Simulation summary

We ran r2SCAN ΔSCF on r2SCAN+rVV10 geometries on a surface Ru atom (bonded to 9 Ru, and to Si of the adsorbate; level with the adsorbate-free surface's top heavy atom) beside reacted SiCl4 (split into Cl3Si (on Ru) and Cl (on Ru)) on bare Ru(0001) (coverage 0.99 per nm²) (remark: its lab check passed, but had no case like this; other products may be lower) and found that its binding energy Eb of the ruthenium 3d5/2 level with respect to the Fermi energy after calibration to one experimental line is 279.61 eV, its ΔBE(Ru 3d5/2) vs. the substrate peak is -0.38 eV, its initial-state part of BE(Ru 3d5/2) − BE(substrate Ru 3d5/2) is -0.44 eV and its screening component of the substrate-referenced ruthenium 3d5/2 binding-energy shift is 0.06 eV.